clean InP(110) surface, reaction Al (adatom) + In (top layer) → Al (top layer) + In (adatom) (incorporation of an adatom), A_cell = 1.47 nm²; r2SCAN+rVV10 (remark: not checked against measurements); incorporation energy (negative if favourable) -1.10 eV
clean (0001) surface of ruthenium, reaction C5H14NSi* + H2O → SiMe3(NMe2) + OH* at a full inhibitor layer of (dimethylamino)trimethylsilane (bound by SiMe3(NMe2) → SiC5H14N* + ½ H2; 1.9 per nm²), in-plane cell area 1.57 nm²; r2SCAN+rVV10; H–C separation at the saddle point for the bond that forms 1.37 Å; dTS(O–H) of the bond cleaved in the reaction 1.30 Å; smallest of the 3 scissile carbon–ruthenium bond distances at the transition state 2.44 Å; longest carbon–ruthenium distance in the transition state among the 3 such bonds broken in the reaction 3.33 Å; dTS(N–Ru) of the bond cleaved in the reaction 2.33 Å; lower bound on the saddle-point imaginary frequency 1351 cm⁻¹
perovskite-type NdInO3, space group Pnma, zero stress, pseudocubic axes with a ≤ b ≤ c; PBEsol on r2SCAN+rVV10 geometries (remark: not checked against measurements); average a-axis dynamical effective charge of neodymium 3.59 e; mean Born charge of neodymium in the b direction 4.17 e; mean Born effective charge Z*cc of Nd 4.17 e; average a-axis dynamical effective charge of indium 3.34 e; mean Born charge of indium in the b direction 3.36 e; mean Born effective charge Z*cc of In 3.36 e
protonolysis reaction TiBr4 + (CH3)3CNH2 → Ti((CH3)3CNH)Br3 + HBr in the gas phase; ωB97X-D3(BJ); distance between the newly bonded Ti and N atoms in the first product 1.81 Å; Mayer bond order of the first product's new titanium–nitrogen bond 1.32; q_Hirshfeld(Ti) in product 1 0.36 e; newly formed H–Br bond distance in product 2 1.42 Å; Mayer bond order of the second product's new hydrogen–bromine bond 0.99
baddeleyite-type hafnium dioxide, C_i defect, charge +2, C1 symmetry, local vibrational mode: the 2nd highest of 3, an asymmetric O-C-O stretch; DFT (r2SCAN) (remark: its lab check passed, but had no case like this); Δω_harm (¹²C→¹³C at defect C) -30.6 cm⁻¹; harmonic wavenumber shift Δν for ¹⁸O-for-¹⁶O substitution at one oxygen atom 1.33 Å from the defect's carbon -15.0 cm⁻¹
beta-trisilicon tetranitride in #176, Ta_Si defect, lowest formation energy configuration for each q; hybrid DFT (HSE06) (remark: the spin is unsure; not checked against measurements); P_min (q = -1, EF at VBM), lowest principal value of the elastic dipole tensor Pij (P > 0 for expansion) 9.5 eV; second-largest principal value of the elastic dipole tensor Pij at q = -1 with the Fermi level at the valence band edge (positive sign for expansion) 22.9 eV; elastic dipole tensor, max. principal value (q = -1, EF at VBM, > 0 for expansion) 23.3 eV
free pair of neutral sulfur and thallium atoms, most stable electronic state found, plus sign indicates excess positive charge on the Tl side; scalar-relativistic r2SCAN; dipole moment at R = 0.3 Å 0.74 D; dipole moment at R = 0.35 Å 1.62 D; dipole moment at R = 0.4 Å 2.19 D; dipole moment at R = 0.45 Å 4.54 D; dipole moment at R = 0.5 Å 1.50 D; dipole moment at R = 0.6 Å -1.10 D
an isolated pair of neutral O and Ru atoms, lowest electronic state found, head-on collision, by centre-of-mass energy; scalar-relativistic Hartree-Fock (remark: not checked against measurements); minimum internuclear distance at a collision energy of 1000 eV 0.4434 Å; minimum internuclear distance at a collision energy of 3000 eV 0.2891 Å
cubic boron monoarsenide in #216, H_As defect, 1×10²⁰ cm⁻³ neutral defects, H displaced from the lattice site after relaxation; PBEsol (partly with r2SCAN force constants) + T-matrix and Boltzmann transport (remark: the same calculation in r2SCAN missed its lab check; from a small supercell, whose images affect the defect strongly); phonon thermal conductivity at 300 K with the defect's mass mismatch but unchanged force constants 210 W/m-K; κL (300 K, defect IFC perturbation only) 92.9 W/m-K
F-exchanged Si(110):H (one H per top Si atom) with 9.6 H per nm² converted to F, reaction H(surface) + HF(g) → F(surface) + H2(g), 1.25 nm² slab cell; r2SCAN+rVV10 (remark: this method missed its lab check on metals); ΔEr averaged over coverage from 0 to this value -0.96 eV; ΔEr averaged over the coverage interval starting at 7.2 nm⁻² and ending at this coverage -0.89 eV
OH⁻ attack on the germanium model cluster GeH2(GeH3)-H in water with cleavage of the Ge–H bond, microsolvated by 3 additional H2O, c(etchant) = 1 mol/L, direct path without an adduct; PBE0-D3(BJ)/SMD//B3LYP-D4 (remark: this method missed its lab check; rough, as its top isn't a saddle; ωB97M-V's barriers for Ge and SiGe are far above those from measured etch rates); Gibbs free energy barrier at 25 °C (largest rise from the reactants or any preceding minimum) 130.5 kJ/mol; per-bond log10 TST rate (rate in s⁻¹) for 1 M etchant at T = 25 °C -10.1
gas-phase reaction Hf(CH3O)(MeCp)2(CH3) + SiH(NH2)3 → HfH(CH3O)(MeCp)2 + Si(CH3)(NH2)3, second reactant: a molecular model of a hydride on nitride; surface modeled: silicon nitride; PBE0-D3(BJ)//ωB97X-D3(BJ) (remark: not checked against measurements); reaction enthalpy ΔHr (298 K) -28.4 kJ/mol
MoSi2 (moly disilicide) in #139, C11b crystal, compressed along [100], cell otherwise free to relax; DFT (r2SCAN) (remark: past the first instability in r2SCAN); separation r(Si–Si) of the neighboring atoms pulled apart most under compression to 17% strain 2.564 Å; separation r(Si–Si) of the neighboring atoms pulled apart most under compression to 18% strain 2.555 Å
the gas-phase dissociative ionization e⁻ + Ru(chd)(CO)3 → Ru(chd)(CO)2 + CO⁺ + 2 e⁻, chd: 1,3-cyclohexadiene; r2SCAN-D4//ωB97X-D3(BJ) (remark: not checked against measurements); thermochemical threshold Eth(0 K) 15.70 eV
saddle point for the gas-phase PtCl2(CO)2 + HI → PtClI(CO)2 + HCl protonolysis reaction, singlet reaction channel; ωB97X-D3(BJ); magnitude of ν_imag 739 cm⁻¹; sum of Hirshfeld atomic charges Σq over the fragment from reactant 1 0.15 e
loss of one H atom from adsorbed MoO(OH)Cl2 to the Mo(110) surface, leaving MoO2Cl2* and H*; r2SCAN+rVV10//rev-vdW-DF2 (remark: this method puts whole depositions too far uphill); ΔrE for separately adsorbed species -1.07 eV